Calculated properties

Meep, on r2SCAN run on Au3Si (space group I4/mmm) finished: wire grid polariser extinction ratio (ER) at 193 nm = 17.0 dB, wire grid polariser transmission at 193 nm = 27 %
r²SCAN run on YCu4Zn (space group P-6m2, #187) finished: volume = 14.9 A^3/atom